Simulation summary

PW91 run on NiCoFe (P3m1), (11-20) facet, 5.0 Å thick (remark: doubtful: it includes the strain energy of another functional's geometry) finished: E_surf = 2.52 J m⁻²
DFT (PBE) run on B2 FeRh (Pm-3m) finished: net magnetic moment μ = 2.10 Bohr magnetons per atom; vs measured: saturation moment per atom 1.85 μB (CsCl-type, polycrystal, 52.0 at.% Rh; high-temperature ferromagnetic phase, extrapolated to 0 K, magnetization)
r2SCAN meta-GGA run on Pt4SiGe3 (I4mm) finished: crystallographic density Dx = 13.59 g/cc, ⟨dNN⟩ = 2.478 Å, unit cell dimension a = 4.997 Å, lattice constant c = 10.05 Å, average nearest-neighbor distance around Pt (CN = 6) = 2.578 Å
PET-OMat-S (machine-learned potential) run on W2TaC3 (P-6m2) finished: modulus of rigidity (Hill average) = 220.6 GPa, Young's modulus E in the Hill approximation = 545.0 GPa, elastic modulus C11 = 615.0 GPa, elastic modulus C12 = 184.6 GPa, elastic modulus C13 = 181.6 GPa, elastic modulus C33 = 774.3 GPa
DFT (PBEsol) run on GaAlIn3As5 (Cm), (010) facet, 8.4 Å thick finished: E_surf = 0.60 J m⁻²
r2SCAN meta-GGA run on α-quartz GeO2 (P3221), (0001) facet, 7.6 Å thick finished: EA = 5.20 eV
optB88-vdW run on Pt2SSe2Te (P3m1), neutral S-on-Se antisite (site 1 of 2), 24-atom cell, from the pure elements (remark: doubtful: it includes the strain energy of another functional's geometry) finished: E_form = -0.28 eV
DFT (PBEsol) run on CuAlTe2 (R-3m), (11-20) surface, 5.9 Å film finished: average DOS within approximately ±0.2 eV of the Fermi level = 0.418 states/eV per atom
SevenNet-0 (machine-learned potential) run on LaGe2NbO8 (I-4m2) finished: modulus of rigidity (Hill average) = 48.50 GPa, Young's modulus E in the Hill approximation = 132.0 GPa, elastic modulus C11 = 258.4 GPa, elastic modulus C12 = 67.16 GPa, elastic modulus C13 = 116.6 GPa, elastic modulus C33 = 330.3 GPa
r2SCAN+rVV10 run on Ti4HfN5 (Immm), (001) facet, 15.1 Å thick finished: average DOS within approximately ±0.2 eV of the Fermi level = 0.441 states/eV per atom
r2SCAN meta-GGA run on PtTaS4, two-dimensional structure finished: workfunction = 5.19 eV
DFT (PBEsol) run on Al4P3As (I-42m), Ge_As defect, -0.5% biaxial strain in the (001) plane, 1/4 doping finished: unit cell dimension a = 5.495 Å, lattice constant c = 11.17 Å, mean distance between the dopant and its 4 nearest neighbours = 2.468 Å, relative change in mean atomic volume = 0.707 %
r2SCAN meta-GGA run on PtCoGeSi (Pmn21) finished: formation energy from the elements = -0.43 eV atom⁻¹
PET-OMat-S (machine-learned potential) run on YScInN3 (P3m1), neutral Y vacancy, 24-atom cell, from the pure elements finished: E_form = 7.94 eV
DFT (PBEsol) run on antiferroelectric orthorhombic HfPbO3, Sb_Pb defect (4-fold site), substituted fraction x = 1/8 finished: unit cell dimension a = 5.847 Å, unit-cell parameter b = 11.68 Å, lattice constant c = 8.159 Å, mean distance between the dopant and its 4 nearest neighbours = 2.448 Å, relative change in mean atomic volume = 0.070 %
PBEsol+D3 run on SnSiC2 (P63mc), neutral Cu_i defect, 32-atom cell, μi = μi(pure element) (remark: doubtful: it includes the strain energy of another functional's geometry) finished: E_form = 3.95 eV